Computed values

With DFT (r2SCAN), we obtain for monoclinic TiFe₂Pd₈ [C2/m] a Ti 3d PDOS at EF (states/eV/Ti atom) of 0.83, a Fe 3d PDOS at EF (states/eV/Fe atom) of 0.73 and a Pd 4d PDOS at EF (states/eV/Pd atom) of 0.26.
Calculations on cubic HfMnCo₄ [F-43m] with DFT (r2SCAN) yield a Hf 5d PDOS at EF (states/eV/Hf atom) of 0.57, a Mn 3d PDOS at EF (states/eV/Mn atom) of 0.36 and a Co 3d PDOS at EF (states/eV/Co atom) of 1.23.
With DFT (r2SCAN), we obtain for Ag4AuO4 [I4/m] an Ag 4d PDOS at EF (states/eV/Ag atom) of 0.40, an Au 5d PDOS at EF (states/eV/Au atom) of 0.17 and an O 2p PDOS at EF (states/eV/O atom) of 0.48.
With DFT (r2SCAN), we obtain for hexagonal La₂PdAuGe₂ [P-6m2] a La 5d PDOS at EF (states/eV/La atom) of 0.31, a La 4f PDOS at EF (states/eV/La atom) of 0.057, a Pd 4d PDOS at EF (states/eV/Pd atom) of 0.20, an Au 5d PDOS at EF (states/eV/Au atom) of 0.080, a Ge 4s PDOS at EF (states/eV/Ge atom) of 0.011 and a Ge 4p PDOS at EF (states/eV/Ge atom) of 0.44.
With DFT (r2SCAN), we obtain for B2 LuMg [Pm-3m] a Lu 5d PDOS at EF (states/eV/Lu atom) of 1.62 and a Lu 4f PDOS at EF (states/eV/Lu atom) of 0.001.
With DFT (r2SCAN), we obtain for rhombohedral TaMnAl [R-3m] a Ta 5d PDOS at EF (states/eV/Ta atom) of 0.72, a Mn 3d PDOS at EF (states/eV/Mn atom) of 0.65 and an Al 3p PDOS at EF (states/eV/Al atom) of 0.11.
With DFT (r2SCAN), we obtain for orthorhombic Zn₄In [Cmcm] a Zn 3d PDOS at EF (states/eV/Zn atom) of 0.008, an In 5s PDOS at EF (states/eV/In atom) of 0.11 and an In 5p PDOS at EF (states/eV/In atom) of 0.36.
With DFT (r2SCAN), we obtain for orthorhombic Ba₃SrIn [Pmma] a Ba 5d PDOS at EF (states/eV/Ba atom) of 0.48, a Sr 4d PDOS at EF (states/eV/Sr atom) of 0.42, an In 5s PDOS at EF (states/eV/In atom) of 0.022 and an In 5p PDOS at EF (states/eV/In atom) of 0.66.
With DFT (r2SCAN), we obtain for monoclinic Ca₄Ag₅Zn₂ [P2/m] a Ca 3d PDOS at EF (states/eV/Ca atom) of 0.43, an Ag 4d PDOS at EF (states/eV/Ag atom) of 0.027 and a Zn 3d PDOS at EF (states/eV/Zn atom) of 0.006.
With DFT (r2SCAN), we obtain for orthorhombic LaCoAg [Pmma] a La 5d PDOS at EF (states/eV/La atom) of 0.60, a La 4f PDOS at EF (states/eV/La atom) of 0.065, a Co 3d PDOS at EF (states/eV/Co atom) of 0.54 and an Ag 4d PDOS at EF (states/eV/Ag atom) of 0.027.
With DFT (r2SCAN), we obtain for hexagonal Zr₆AlP₂ [P-62m] a Zr 4d PDOS at EF (states/eV/Zr atom) of 0.36, an Al 3p PDOS at EF (states/eV/Al atom) of 0.077 and a P 3p PDOS at EF (states/eV/P atom) of 0.036.
Calculations on tetragonal Sc₂CoIr [P4/mmm] with DFT (r2SCAN) yield a Sc 3d PDOS at EF (states/eV/Sc atom) of 0.18, a Co 3d PDOS at EF (states/eV/Co atom) of 0.11 and an Ir 5d PDOS at EF (states/eV/Ir atom) of 0.12.